| compound | case | method | remark | σ of the two-hydroxyl formation energy over sites adjacent to voids (charge 0) [eV] | standard deviation over near-void sites of the q = 0 formation energy, molecularly incorporated [eV] |
|---|---|---|---|---|---|
| water molecule added to amorphous gallium–zinc oxide (Ga:Zn = 2:1), either intact or as two hydroxyl groups | EF = Ec, gaseous water as reference | DFT-HSE06 | a learned potential made the glass; not checked against measurements, and a related check on crystals missed; without dispersion | 0.38 | 0.12 |